{"formula": "FeCoNi", "sg": "I4mm", "xc": "EAM (force field)", "lowest optical phonon frequency at Γ (imaginary shown as negative) [1/cm]": 231.3}
{"formula": "TaTiRu₂", "sg": "P4/mmm", "xc": "GGA-PBEsol", "volume per atom [Å3/atom]": 15}
{"formula": "W3ReS8", "sg": "Pmm2", "case": "+2.4% uniaxial strain along [001], other dimensions held", "xc": "PBE+D3(BJ)", "electronic density of states near the Fermi level (within about 0.4 eV) [states/eV per atom]": 0.219, "E_strained − E_unstrained [meV/atom]": 6.178, "uniaxial stress σ (positive in tension) [GPa]": 4.676}
{"formula": "dhcp Ag", "case": "relaxed from P63/mmc", "xc": "LDA", "elastic Debye temperature θ_D [K]": 245.4, "expt.": "Ag (phase not stated): Debye temperature = 225 K (low temperature limit)"}